Simulation summary

compound & case & theory & mean Be–As distance over 4 neighbors of the defect Be atom in a 64-site cell with one k-point [angstrom] & mean Si–As distance over 4 neighbors of the defect Si atom in a 64-site cell with one k-point [angstrom] \\
\hline
B3 AlAs & silicon at the aluminum position complexed with beryllium at the aluminum position (Si_{Al}–Be_{Al}), defect charge 0, Cs point symmetry & HSE06 at r²SCAN's lattice & 2.312 & 2.401 \\